First-principles data

Q: What does r2SCAN-D4/SMD//B3LYP-D4 give for the process H₂O + Ti(OH)₃(OHf(OH)₃) → Hf(OH)₄ + Ti(OH)₄ in the aqueous phase (1 M in pure H2O, no dissociation, no explicit solvent waters) (remark: checked against only a few measurements)?
A: The free energy of reaction ΔG_r (T = 25 °C) is 15.8 kJ mol⁻¹.

Task: estimate the LC-ωPBE-D3(BJ)/SMD//B3LYP-D4 result for the aqueous reaction H2O2 + SiH(OH)2(SiH3) → H2O + Si(OH)3(SiH3) (undissociated molecules at 1 mol/L in pure water, no explicit solvent) (remark: checked against only a few measurements).
Answer: free energy of reaction ΔG_r (T = 25 °C) -448.8 kJ mol⁻¹

Q: What does ωB97M-V/SMD//B3LYP-D4 give for the reaction H₂O + Si(OH)₃(CH₂SiH₃) → SiH₃(CH₃) + Si(OH)₄ in aqueous solution (1 M in pure H2O, no dissociation, no explicit solvent waters) (remark: checked against only a few measurements)?
A: The free energy of reaction ΔG_r (T = 25 °C) is -95.7 kJ mol⁻¹ and the electronic energy of reaction is -82.9 kJ mol⁻¹.

Task: estimate the ωB97M-V/C-PCM//B3LYP-D4 result for the aqueous reaction H10N6Si4 (SMILES N1[SiH]2N[SiH]3N[SiH]1N[SiH](N2)N3) + H3PO4 → H13N6O4PSi4 (SMILES N[SiH]1N[SiH]2N[SiH](N1)N[SiH](OP(=O)(O)O)N2) (1 M in pure H2O, no dissociation, no explicit solvent waters) (remark: checked against only a few measurements).
Answer: free energy of reaction ΔG_r (T = 25 °C) -121.2 kJ mol⁻¹

Q: What does LC-ωPBE-D3(BJ)/SMD//B3LYP-D4 give for the aqueous reaction HOOCCOOH + Zn(OH)(OZn(OH)(H2O)2)(H2O)2 → Zn(OH)(OC(O)(C(O)(OH)))(H2O)2 + Zn(OH)2(H2O)2 (1 M in pure H2O, no dissociation, no explicit solvent waters) (remark: checked against only a few measurements)?
A: The free energy of reaction ΔG_r (T = 25 °C) is -18.9 kJ mol⁻¹.

Task: estimate the DLPNO-CCSD(T)/CBS//B3LYP-D4 plus ωB97M-V/SMD solvation result for the aqueous [Si(OH)₃(BH₃)]⁻ → [Si(OH)₃(OBH₃)]⁻ conversion by H₂O₂ with release of H₂O (1 M in pure H2O, no dissociation, no explicit solvent waters) (remark: checked against only a few measurements).
Answer: free energy of reaction ΔG_r (T = 25 °C) -498.4 kJ mol⁻¹

Q: What does PBE0-D3(BJ)/SMD//B3LYP-D4 give for the aqueous reaction H3PO4 + Ga(OH)2(OGaF2(H2O))(H2O) → P(O)(OH)2(OGaF2(H2O)) + Ga(OH)3(H2O) (1 M in pure H2O, no dissociation, no explicit solvent waters) (remark: checked against only a few measurements)?
A: The free energy of reaction ΔG_r (T = 25 °C) is 10.7 kJ mol⁻¹.

Task: estimate the ωB97M-V/SMD//B3LYP-D4 result for the reaction H₂O₂ + Ge(OH)₂(SiH₃)₂ → Ge(OH)₂(OOH)(SiH₃) + SiH₄ in aqueous solution (1 M in pure H2O, no dissociation, no explicit solvent waters) (remark: checked against only a few measurements).
Answer: free energy of reaction ΔG_r (T = 25 °C) -30.6 kJ mol⁻¹ and electronic energy of reaction -24.6 kJ mol⁻¹

Task: estimate the PBE0-D3(BJ)/SMD//B3LYP-D4 result for the aqueous reaction Si(OH)3(OCH3) + H2O → CH3OH + Si(OH)4 (undissociated molecules at 1 mol/L in pure water, no explicit solvent) (remark: checked against only a few measurements).
Answer: free energy of reaction ΔG_r (T = 25 °C) -10.3 kJ mol⁻¹

Q: What does LC-ωPBE-D3(BJ)/SMD//B3LYP-D4 give for the aqueous reaction CH3C(O)OOH + GeHF2(SiH3) → CH3COOH + GeF2(OH)(SiH3) (undissociated molecules at 1 mol/L in pure water, no explicit solvent) (remark: checked against only a few measurements)?
A: The free energy of reaction ΔG_r (T = 25 °C) is -386.3 kJ mol⁻¹.

Task: estimate the LC-ωPBE-D3(BJ)/SMD//B3LYP-D4 result for the aqueous reaction Si(OH)(CH3)3 + H3PO4 → Si(CH3)3(OP(O)(OH)2) + H2O (undissociated molecules at 1 mol/L in pure water, no explicit solvent) (remark: checked against only a few measurements).
Answer: free energy of reaction ΔG_r (T = 25 °C) -13.7 kJ mol⁻¹

Task: estimate the LC-ωPBE-D3(BJ)/SMD//B3LYP-D4 result for the reaction HF + Si(OH)(NH₂)₂(OSiH₃) → SiF(OH)(NH₂)₂ + SiH₃(OH) in aqueous solution (1 M in pure H2O, no dissociation, no explicit solvent waters) (remark: checked against only a few measurements; the continuum hydrates HF too weakly).
Answer: free energy of reaction ΔG_r (T = 25 °C) -34.2 kJ mol⁻¹

Task: estimate the DLPNO-CCSD(T)/CBS//B3LYP-D4 plus ωB97M-V/SMD solvation result for the aqueous reaction H2O + Si(OH)3(OSi(OH)2(OSi(OH)3)) → Si(OH)4 + Si(OH)3(OSi(OH)3) (1 M in pure H2O, no dissociation, no explicit solvent waters) (remark: checked against only a few measurements).
Answer: free energy of reaction ΔG_r (T = 25 °C) 6.4 kJ mol⁻¹

Task: estimate the r2SCAN-D4/SMD//B3LYP-D4 result for the reaction HF + SiH₃(OH) → SiH₃F + H₂O in aqueous solution (1 M in pure H2O, no dissociation, no explicit solvent waters) (remark: checked against only a few measurements; the continuum hydrates HF too weakly).
Answer: free energy of reaction ΔG_r (T = 25 °C) -33.2 kJ mol⁻¹

Q: What does LC-ωPBE-D3(BJ)/SMD//B3LYP-D4 give for the aqueous reaction H15FSi10 (SMILES F[SiH]1[SiH]2[SiH2][SiH]3[SiH2][SiH]([SiH2]2)[SiH2][SiH]1[SiH2]3) + H2O → H17FOSi10 (SMILES O[SiH](F)[SiH]1[SiH2][SiH]2[SiH2][SiH2][SiH2][SiH]([SiH2]2)[SiH2]1) (1 M in pure H2O, no dissociation, no explicit solvent waters) (remark: checked against only a few measurements)?
A: The free energy of reaction ΔG_r (T = 25 °C) is -47.4 kJ mol⁻¹.

Task: estimate the PBE0-D3(BJ)/SMD//B3LYP-D4 result for the reaction Si(OH)₂(CH₃)(OSiH₃) + H₂O → Si(OH)₃(CH₃) + SiH₃(OH) in aqueous solution (1 M in pure H2O, no dissociation, no explicit solvent waters) (remark: checked against only a few measurements).
Answer: free energy of reaction ΔG_r (T = 25 °C) 5.0 kJ mol⁻¹

Task: estimate the LC-ωPBE-D3(BJ)/SMD//B3LYP-D4 result for the aqueous reaction H2O2 + Si(OH)2(GeH3)2 → H2O + Si(OH)2(GeH3)(OGeH3) (undissociated molecules at 1 mol/L in pure water, no explicit solvent) (remark: checked against only a few measurements).
Answer: free energy of reaction ΔG_r (T = 25 °C) -463.4 kJ mol⁻¹

Task: estimate the ωB97M-V/C-PCM//B3LYP-D4 result for the reaction H₂O + SiF₂(OH)(CH₂SiH₃) → SiH₃(CH₃) + SiF₂(OH)₂ in aqueous solution (1 M in pure H2O, no dissociation, no explicit solvent waters) (remark: checked against only a few measurements).
Answer: free energy of reaction ΔG_r (T = 25 °C) -95.6 kJ mol⁻¹

Task: estimate the DLPNO-CCSD(T)/CBS//B3LYP-D4 plus ωB97M-V/SMD solvation result for the reaction NH₂OH + Si(OH)(OSiH₃)₃ → Si(OH)(ONH₂)(OSiH₃)₂ + SiH₃(OH) in aqueous solution (1 M in pure H2O, no dissociation, no explicit solvent waters) (remark: checked against only a few measurements).
Answer: free energy of reaction ΔG_r (T = 25 °C) 17.6 kJ mol⁻¹

Q: What does LC-ωPBE-D3(BJ)/SMD//B3LYP-D4 give for the process HCl + Nb(O)(OH)₂(ONb(O)(OH)₂) → Nb(O)Cl(OH)₂ + Nb(O)(OH)₃ in the aqueous phase (1 M in pure H2O, no dissociation, no explicit solvent waters) (remark: checked against only a few measurements)?
A: The free energy of reaction ΔG_r (T = 25 °C) is -12.9 kJ mol⁻¹.

Task: estimate the PBE0-D3(BJ)/SMD//B3LYP-D4 result for the aqueous reaction H2O2 + H10Si5 (SMILES [SiH2]1[SiH2][SiH2][SiH2][SiH2]1) → H2O + H10OSi5 (SMILES O1[SiH2][SiH2][SiH2][SiH2][SiH2]1) (1 M in pure H2O, no dissociation, no explicit solvent waters) (remark: checked against only a few measurements).
Answer: free energy of reaction ΔG_r (T = 25 °C) -461.3 kJ mol⁻¹

Q: What does r2SCAN-D4/SMD//B3LYP-D4 give for the reaction HF + SiH₂F(GeH₃) → SiH₂F₂ + GeH₄ in aqueous solution (1 M in pure H2O, no dissociation, no explicit solvent waters) (remark: checked against only a few measurements; the continuum hydrates HF too weakly)?
A: The free energy of reaction ΔG_r (T = 25 °C) is -129.2 kJ mol⁻¹.

Task: estimate the ωB97M-V/C-PCM//B3LYP-D4 result for the aqueous reaction CH3COOH + Al(OH)2(NHAl(OH)2(H2O))(H2O) → Al(OH)2(OC(O)(CH3))(H2O) + Al(OH)2(NH2)(H2O) (undissociated molecules at 1 mol/L in pure water, no explicit solvent) (remark: checked against only a few measurements).
Answer: free energy of reaction ΔG_r (T = 25 °C) -44.2 kJ mol⁻¹

Q: What does ωB97M-V/C-PCM//B3LYP-D4 give for the reaction HF + SiF(SiH₃)₃ → SiF₂(SiH₃)₂ + SiH₄ in aqueous solution (1 M in pure H2O, no dissociation, no explicit solvent waters) (remark: checked against only a few measurements)?
A: The free energy of reaction ΔG_r (T = 25 °C) is -131.6 kJ mol⁻¹.

Task: estimate the ωB97M-V/SMD//B3LYP-D4 result for the aqueous reaction H2O + SiCl3(OH) → HCl + SiCl2(OH)2 (undissociated molecules at 1 mol/L in pure water, no explicit solvent) (remark: checked against only a few measurements).
Answer: free energy of reaction ΔG_r (T = 25 °C) -23.2 kJ mol⁻¹ and electronic energy of reaction -10.7 kJ mol⁻¹

Task: estimate the ωB97M-V/C-PCM//B3LYP-D4 result for the reaction Si(OH)(NH₂)₃ + H₂O → NH₃ + Si(OH)₂(NH₂)₂ in aqueous solution (1 M in pure H2O, no dissociation, no explicit solvent waters) (remark: checked against only a few measurements).
Answer: free energy of reaction ΔG_r (T = 25 °C) -55.1 kJ mol⁻¹

Q: What does LC-ωPBE-D3(BJ)/SMD//B3LYP-D4 give for the reaction HF + Si(OH)₂(SiH₃)₂ → SiF(OH)₂(SiH₃) + SiH₄ in aqueous solution (1 M in pure H2O, no dissociation, no explicit solvent waters) (remark: checked against only a few measurements; the continuum hydrates HF too weakly)?
A: The free energy of reaction ΔG_r (T = 25 °C) is -147.7 kJ mol⁻¹.

Task: estimate the DLPNO-CCSD(T)/CBS//B3LYP-D4 plus ωB97M-V/SMD solvation result for the aqueous reaction H2O + GeF(GeH3)3 → GeH4 + GeF(OH)(GeH3)2 (undissociated molecules at 1 mol/L in pure water, no explicit solvent) (remark: checked against only a few measurements).
Answer: free energy of reaction ΔG_r (T = 25 °C) -6.3 kJ mol⁻¹

Task: estimate the r2SCAN-D4/SMD//B3LYP-D4 result for the process H₂O₂ + Ti(OH)₃(NHTi(OH)₃) → Ti(OH)₃(OOH) + Ti(OH)₃(NH₂) in the aqueous phase (1 M in pure H2O, no dissociation, no explicit solvent waters) (remark: checked against only a few measurements).
Answer: free energy of reaction ΔG_r (T = 25 °C) -86.7 kJ mol⁻¹

Task: estimate the LC-ωPBE-D3(BJ)/SMD//B3LYP-D4 result for the aqueous reaction HOOCCOOH + In(OH)2(OGa(OH)2(H2O))(H2O) → In(OH)2(OC(O)(C(O)(OH)))(H2O) + Ga(OH)3(H2O) (1 M in pure H2O, no dissociation, no explicit solvent waters) (remark: checked against only a few measurements).
Answer: free energy of reaction ΔG_r (T = 25 °C) -7.3 kJ mol⁻¹

Task: estimate the LC-ωPBE-D3(BJ)/SMD//B3LYP-D4 result for the aqueous reaction CH3C(O)OOH + GeH(OH)(GeH3)2 → CH3COOH + GeH(OH)(GeH3)(OGeH3) (undissociated molecules at 1 mol/L in pure water, no explicit solvent) (remark: checked against only a few measurements).
Answer: free energy of reaction ΔG_r (T = 25 °C) -370.7 kJ mol⁻¹

Q: What does DLPNO-CCSD(T)/CBS//B3LYP-D4 plus ωB97M-V/SMD solvation give for the aqueous reaction H2O + Zr(OH)3(OZr(OH)3) → Zr(OH)4 + Zr(OH)4 (undissociated molecules at 1 mol/L in pure water, no explicit solvent) (remark: checked against only a few measurements)?
A: The free energy of reaction ΔG_r (T = 25 °C) is 14.0 kJ mol⁻¹.